Compound; Symmetry; System; Method; Remark; Result
Ba2O7U2; No. 74; -; r2SCAN+U; -; "B/G 2.09; speed of longitudinal sound waves 4.94 km/s; shear wave velocity 2.67 km/s; Debye sound velocity v_D 2.98 km/s; Debye temperature 343 K; glass limit of κ_lat 0.85 W/(m K)"
Au2EuLa; No. 11; -; r2SCAN; -; "magnitude of the Eu quadrupole coupling constant 161 MHz; maximum europium nuclear quadrupole resonance (NQR) frequency 44.4 MHz"
Ir6MgP4; No. 187; -; r2SCAN; -; "density of states at the Fermi energy including spin-orbit interaction 0.41 per eV per atom; E_coh with spin-orbit coupling 5.31 eV atom⁻¹"
CoCuHf2Sn2; No. 156; -; r2SCAN; -; "Hf 5d PDOS at E_F (states/eV/Hf atom) 0.14; Co 3d PDOS at E_F (states/eV/Co atom) 0.28; Cu 3d PDOS at E_F (states/eV/Cu atom) 0.013; Sn 5s PDOS at E_F (states/eV/Sn atom) 0.002; Sn 5p PDOS at E_F (states/eV/Sn atom) 0.034"
Fr2K4O5Zn2; No. 12; -; r2SCAN; -; "density of states effective mass for electrons 0.38 mₑ; effective DOS N_c (T = 300 K) 5.8e+18 cm⁻³; energy separation to the next conduction band 1.92 eV; effective mass of holes 32 mₑ; hole DOS mass m_dh 21 mₑ; hole effective density of states (Nv) at 300 K 2.5e+21 cm⁻³"
Ca2ScIr4Ge3; P-4m2; -; r2SCAN; -; mean imaginary part of the interband dielectric function from 800 to 2500 nm 27
NbP2Ru3; No. 26; 99Ru Mössbauer spectrum; r2SCAN; -; average isomer shift relative to Ru metal -0.44 mm/s
Fe5Rh6V; No. 10; -; r2SCAN; -; "number of 3d electrons per vanadium atom in filled states 3.7; DOS-weighted average of E − E_F over occupied V 3d states -2.40 eV; number of 3d electrons per iron atom in filled states 6.4; DOS-weighted average of E − E_F over occupied Fe 3d states -3.85 eV; number of 4d electrons per rhodium atom in filled states 8.4; DOS-weighted average of E − E_F over occupied Rh 4d states -3.16 eV"
CuMg4Al9Si9O36; P2; -; r2SCAN; -; B_0 128 GPa
AsC2GaMn4; No. 187; -; r2SCAN; metallic, and in good metals electrons carry most of the heat; "B/G 1.67; speed of longitudinal sound waves 6.30 km/s; shear wave velocity 3.64 km/s; Debye sound velocity v_D 4.04 km/s; Debye temperature 534 K; glass limit of κ_lat 1.5 W/(m K)"
La2SeSn; No. 63; -; r2SCAN+rVV10; -; "number of 5p electrons per tin atom in filled states 2.7; DOS-weighted average of E − E_F over occupied Sn 5p states -2.11 eV; number of 4p electrons per selenium atom in filled states 4.5; DOS-weighted average of E − E_F over occupied Se 4p states -4.34 eV"
MoNb2Ta4; No. 2; -; r2SCAN; -; "elastic stiffness C44 50.5 GPa; elastic stiffness C55 62.0 GPa; elastic stiffness C66 60.7 GPa; elastic stiffness C14 0.8 GPa; elastic stiffness C15 -0.9 GPa; elastic stiffness C16 -2.5 GPa"
Ba4InZn3; No. 25; -; r2SCAN; -; "Bader partial charge averaged over Ba sites 1.02 e; Bader partial charge averaged over Zn sites -0.97 e; Bader partial charge averaged over In sites -1.18 e"
SrEuI4; P2/m; -; r2SCAN+rVV10; -; "number of 5d electrons per europium atom in filled states 1.3; number of 4f electrons per europium atom in filled states 7.0; Eu 4f-band center vs. VBM (occupied states) -0.08 eV; number of 5p electrons per iodine atom in filled states 5.5; I 5p-band center vs. VBM (occupied states) -3.73 eV"
AlAu3CaIn; No. 15; -; r2SCAN; -; "energy width ΔE of the hyperbolic window 0.00 eV; mean imaginary part of the interband dielectric function from 800 to 2500 nm 53"
AgPuF6; P-31c; -; r2SCAN+U; -; "minimum plutonium–fluorine bond distance d_min 2.08 Å; minimum silver–fluorine bond distance d_min 2.35 Å"